DFT results

PET-MAD-S 1.6 (machine-learned potential) predicts that Y$_{6}$SbTe$_{3}$S$_{2}$ [C2/m, #12] has a bulk modulus of 66 GPa.